Formula	Space group	Case	Theory	Energy of formation [eV]
VO(SeO$_3$)	P2$_1$/c	neutral oxygen-site vacancy, site 4e at 0.44 0.51 0.81, O-rich	r²SCAN+U	2.52
Sr2ZnGe2OS6	P-421m	neutral O vacancy, O-rich	DFT (r2SCAN)	3.68
Ag$_2$HgSnS$_4$	I-42m	neutral silver-site vacancy, Ag-rich	r²SCAN+rVV10	0.75
delafossite CuGaO$_2$	R-3m	neutral copper-site vacancy, Cu-rich	DFT (r2SCAN)	0.98
Gd$_2$TiO$_5$	Pnma	neutral titanium-site vacancy, Ti-rich	DFT (r2SCAN)	14.32
Cs$_4$SnO$_4$	P2$_1$/c	neutral oxygen-site vacancy, site 4e at 0.08 0.23 0.98, O-rich	r²SCAN+rVV10	3.39
Ca$_{19}$In$_8$N$_7$	Fm-3m	neutral indium-site vacancy, In-rich	DFT (r2SCAN)	2.29
Zr$_3$Al$_4$C$_6$	R-3m	neutral aluminum-site vacancy, site 6c at 0 0 0.23, Al-rich	DFT (r2SCAN)	2.98
Ba$_3$Al$_2$F$_{12}$	Pnnm	neutral fluorine-site vacancy, site 4g at 0.04 0.86 0, F-rich	DFT (r2SCAN)	6.69
GeTe	Pnma	neutral tellurium-site vacancy, Te-rich	r²SCAN+rVV10	1.83
La$_2$RuRh$_3$Si$_4$	P-4m2	neutral rhodium-site vacancy, site 1c at 0.5 0.5 0.5, Rh-rich	DFT (r2SCAN)	2.65
wolframite-type GaNbO$_4$	-	neutral oxygen-site vacancy, site 4g at 0.27 0.39 0.42, O-rich	DFT (r2SCAN)	5.33
Nb$_2$PS$_{10}$	P2$_1$2$_1$2	neutral niobium-site vacancy, site 4c at 0.21 0.75 0.43, Nb-rich	r²SCAN+rVV10	5.77
gittinsite (CaZrSi$_2$O$_7$)	-	neutral calcium-site vacancy, Ca-rich	DFT (r2SCAN)	11.33
Ag$_2$SiO$_3$	P2$_1$2$_1$2$_1$	neutral silver-site vacancy, site 4a at 0.02 0.09 0.28, Ag-rich	DFT (r2SCAN)	0.88
Pt3Si	Pnma	neutral Si vacancy, Si-rich	DFT (r2SCAN)	2.45
CuPdP$_2$O$_7$	C2/c	neutral phosphorus-site vacancy, P-rich	DFT (r2SCAN)	10.88
La$_2$OSeF$_2$	R-3m	neutral lanthanum-site vacancy, site 6c at 0 0 0.13, La-rich	DFT (r2SCAN)	11.52
α-ZnMoO$_4$	-	neutral oxygen-site vacancy, site 2i at 0.26 0.87 0.76, O-rich	DFT (r2SCAN)	4.68
Ba$_3$Zn$_5$In$_2$O$_{11}$	F-43m	neutral oxygen-site vacancy, site 4b at 0.5 0.5 0.5, O-rich	DFT (r2SCAN)	3.09
Sr$_3$LaCu$_2$O$_8$	Amm2	neutral lanthanum-site vacancy, La-rich	DFT (r2SCAN)	11.99
Y$_4$C$_5$	Pbam	neutral carbon-site vacancy, site 4h at 0.1 0.66 0.5, C-rich	DFT (r2SCAN)	1.41
Sr3SeF3	R-3	neutral F vacancy, F-rich	DFT (r2SCAN)	6.45
Ca$_4$Ru$_6$O$_{19}$	I23	neutral calcium-site vacancy, Ca-rich	DFT (r2SCAN)	8.82
Ti$_2$CN	P4/mmm	neutral carbon-site vacancy, C-rich	DFT (r2SCAN)	0.80
ZnGaAlO4	Imma	neutral Zn vacancy, Zn-rich	DFT (r2SCAN)	7.39
La$_2$ZrS$_5$	Pnma	neutral sulfur-site vacancy, site 8d at 0.08 0.53 0.67, S-rich	DFT (r2SCAN)	3.40
orthorhombic MnCoSi	Pnma	neutral Si vacancy, Si-rich	DFT (r2SCAN)	3.07
Al$_{11}$O$_{15}$N	P1	neutral nitrogen-site vacancy, N-rich	DFT (r2SCAN)	6.34
L12 VRh$_3$	-	neutral vanadium-site vacancy, V-rich	DFT (r2SCAN)	3.19
MnV2TeO7	P-1	neutral Mn vacancy, Mn-rich	r²SCAN+U	4.26
Ca$_6$AgAu$_2$	Immm	neutral gold-site vacancy, site 4j at 0.5 0 0.13, Au-rich	DFT (r2SCAN)	2.02